We ran DD-PBE0 on HSE06 geometries on the Hf_In–F_i complex in bixbyite In2O3 (Ia-3, no. 206) (charge +1, spin 1/2, on the In site with 6 O at a mean 2.19 Å, about C1 symmetry, nucleus: In with 6 O at 2.09 to 2.23 Å, 2.13 Å from the atom with the most spin) (remark: a lower, rearranged state exists; the isotropic part lacks core polarization) and found that its isotropic hyperfine coupling constant a_iso for ¹¹⁵In is -88.8 MHz and its anisotropic ¹¹⁵In hyperfine interaction constant b (A∥ = a + 2b) is -2.19 MHz.